DFT results

Al₄Cu₂Co (#166) by DFT-r2SCAN => N(E) within ~0.2 eV of E_F 0.407 states/eV per atom, spin polarization around the Fermi energy -25.97 %, highest spin magnetic moment among all atomic sites 1.095 μ_B